strontium germanate [R32] (at 20 GPa) was studied in PBE (remark: doubtful), where its hole effective mass mh* harmonically averaged over directions equals 2.072 m0. A sheet of InScSTe2 (-1% biaxial strain in its plane) was studied in HSE06 (remark: doubtful), where its E_vac − E_CBM equals 4.42 eV. Within LDA, ordered Cd0.2Zn0.8Se [I-4m2] is found to have an average volume per atom of 22.9 Å³ per atom. ordered Mg0.4Zn0.6O [R3m] was studied in PBEsol, where its me* equals 0.22 m0. W2V2Se3Te5 [P3m1] (spins ferromagnetic) was studied in PBE (remark: doubtful: it includes the strain energy of another functional's geometry), where its formation energy equals -0.30 eV per atom. PbGe3O8 [Cmmm] was studied in PBEsol (remark: doubtful: the gap is so narrow that the bands may be inverted), where its me* equals 0.14 m0. WC-type molybdenum mononitride [P-6m2] (+0.8% biaxial strain in the (0001) plane) was studied in LDA (remark: without LO-TO splitting), where its highest optical phonon frequency at Γ equals 523 cm^-1. MnFePtPd [Cmmm] was studied in PBEsol, where its average volume per atom equals 13.8 Å³ per atom. Within r²SCAN, Ba2SrTi3O9 [Pm] (+1.2% biaxial strain in the (001) plane) is found to have a length of lattice vector a of 4.043 Å, a unit-cell edge length b of 4.004 Å, a unit-cell edge length c of 11.81 Å, a D_calc of 5.643 g/cm3, an average distance from each atom to its closest neighbor of 2.089 Å and a distance from barium to the closest atom in its first coordination shell of 2.796 Å. Within PBE+D3(BJ), Ga4TeSeS2 [P3m1] is found to have a formation energy of -0.53 eV per atom. ordered In0.5Al0.5Sb [P3m1] was studied in AM05, where its calculated energy band gap equals 0.43 eV. Within r2SCAN+rVV10, potassium tantalate [Cmcm] is found to have a calculated energy band gap of 4.53 eV. Measurements on KTaO3 (Pm-3m) find a band gap of 3.6 eV (n-type). Within PBE, HfWO5 [Pmn21] is found to have an average volume per atom of 14.5 Å³ per atom. Zn3Bi2 [Pn-3m] was studied in r²SCAN (remark: doubtful), where its near-Fermi-level density of states (DOS, window half-width ≈ 0.2 eV) equals 0.252 states/eV per atom. magnesium hafnate [R3m] was studied in PW91 (remark: doubtful: it includes the strain energy of another functional's geometry), where its formation energy equals -2.88 eV per atom. TaCuCo2 [P4/mmm] was studied in PBE, where its near-Fermi-level density of states (DOS, window half-width ≈ 0.2 eV) equals 0.166 states/eV per atom and its average band velocity magnitude at EF equals 4.191 10⁵ m/s. La4ZrSi2O12 [R-3] (-0.8% biaxial strain in the (0001) plane) was studied in SevenNet-l3i5+D3(BJ) (machine-learned potential), where its average volume per atom equals 11.7 Å³ per atom. Ba3In2O6 [I4/mmm] was studied in PBEsol, where its hole effective mass mh* harmonically averaged over directions equals 0.986 m0. Within PW91, Ti2Pt2GeSi [P-4m2] is found to have a formation energy of -0.90 eV per atom. VTaO4 [P-4m2] was studied in MS2, where its total magnetic moment per atom equals 0.33 μB/atom. CdMg2SeTe2 [P3m1] was studied in r²SCAN, where its G_VRH equals 14.91 GPa, its Hill-averaged Young's modulus equals 39.97 GPa, its single-crystal elastic constant C11 equals 65.68 GPa, its single-crystal elastic constant C12 equals 31.43 GPa and its single-crystal elastic constant C13 equals 27.54 GPa. Within WC, a 2D slab of NbSnSe4 is found to have a near-Fermi-level density of states (DOS, window half-width ≈ 0.2 eV) of 0.435 states/eV per atom. Sb2Pb2O7 [Fd-3m] (+2% uniaxial strain along [110], other dimensions held) was studied in PBE, where its average distance from each atom to its closest neighbor equals 2.139 Å, its distance from lead to the closest atom in its first coordination shell equals 2.291 Å and its longest Pb–neighbour distance in the first coordination sphere equals 2.444 Å. CsCNS [Pnma] (+3.6% shear strain between [010] and [001]) was studied in PBEsol+D3(BJ) (remark: doubtful), where its hole effective mass mh* harmonically averaged over directions equals 2.708 m0.